formula, space group, functional, reflectance (450 nm) [%], reflectance (550 nm) [%], reflectance (633 nm) [%], reflectance (650 nm) [%]
Al2Y3, "P4/mbm, No. 127", r²SCAN, 36, 42, 57, 59
RuYGeSi, "P21/m, No. 11", r²SCAN, 43, 42, 41, 42
Zn2Ba, "C2/m, No. 12", r²SCAN, 48, 52, 58, 59
AgZn2Ga, Imm2, r²SCAN, 79, 79, 81, 81
SnSbTeSe2, "P21/m, No. 11", r²SCAN+rVV10, 50, 45, 43, 43
In3Pd12Sc, "P4/mmm, No. 123", r²SCAN, 57, 67, 61, 60
Pd6ZnAl, Cmmm, r²SCAN, 58, 60, 57, 57
Sn3Pt4ScBa2, "P-4m2, No. 115", r²SCAN, 46, 43, 51, 54
Rh4FeTi5, "P4/mmm, No. 123", r²SCAN, 49, 47, 52, 53
Au2MgSb, "P4/mmm, No. 123", r²SCAN, 66, 61, 57, 57
ZrCaSb, "I4/mmm, No. 139", r²SCAN+rVV10, 35, 35, 36, 36
Pd4CaSi3, "P4/mmm, No. 123", r²SCAN, 48, 60, 66, 67
RuPuAsH2, "Cmcm, No. 63", r²SCAN, 39, 45, 47, 47
Pd5Zn4In, P4/mmm, r²SCAN, 41, 54, 67, 70
SnPt9Sb2, "P2/m, No. 10", r²SCAN, 58, 60, 58, 57
Ti2FeCo, P4/mmm, r²SCAN, 51, 51, 54, 54